When AlPd14Hf in P4/mmm is calculated with r²SCAN, the states at the Fermi level per eV per atom of its element (Hf 5d) is 0.28, the states at the Fermi level per eV per atom of its element (Pd 4d) is 0.81 and the states at the Fermi level per eV per atom of its element (Al 3p) is 0.28.